Simulation summary

Calculations on BiB3O6 (Pca21) with DFT-r2SCAN yield a shear modulus G of 116 GPa and an E-modulus of 279 GPa.

With DFT-r2SCAN, we obtain for Nb12SnGe3 (niobium tin germanide) (P-1, triclinic) a shear modulus G of 59 GPa and an E-modulus of 160 GPa.